Formula  Case  Theory  Zero-point energy [eV]
gaseous Pt(CO)2(NMe3)⁻  doublet, in loosely held pieces, anion of: dicarbonyl(trimethylamine)platinum  ωB97X-D3(BJ)  3.703
gaseous NbCl5(C2H4)⁺  doublet, rearranged, cation of: pentachloro(ethylene)niobium  ωB97X-D3(BJ)  1.632
gaseous YEt2(NH2)  name: amidodiethylyttrium  ωB97X-D3(BJ)  4.065
gaseous SbMe2(NEt2)  name: (diethylamido)dimethylantimony  ωB97X-D3(BJ)  5.783
gaseous Y(NCO)3⁺  doublet, cation of: tris(isocyanato)yttrium  ωB97X-D3(BJ)  1.047
gaseous VH(vinyl)3⁺  triplet, rearranged, cation of: hydridotrivinylvanadium  ωB97X-D3(BJ)  3.811
gaseous SiCl3(hmds)  name: (bis(trimethylsilyl)amino)trichlorosilane  ωB97X-D3(BJ)  6.493
gaseous Ru(acac)2(cod)⁻  doublet, anion of: bis(acetylacetonato)(1,5-cyclooctadiene)ruthenium  ωB97X-D3(BJ)  11.126